compound & space group & system & theory & remark & specific surface energy [J m-2] \\
\hline
cinnabar-type HgSe & - & (10-10)-oriented surface, 6.1 Å thick layer & DFT (PBE) & doubtful: it includes the strain energy of another functional's geometry & 0.25 \\
In$_{2}$NP & P3m1 & (11-20)-oriented surface, 3.9 Å thick layer & DFT-LDA & doubtful: it includes the strain energy of another functional's geometry & 0.49 \\
Fe$_{2}$RhCo & Fm-3m & (110)-oriented surface, 8.2 Å thick layer & MACE-MPA-0 (machine-learned potential) & - & 2.12 \\
FeCo2Pt3 & C2/m & (010) surface, 5.7 Å film & WC & doubtful: it includes the strain energy of another functional's geometry & 2.78 \\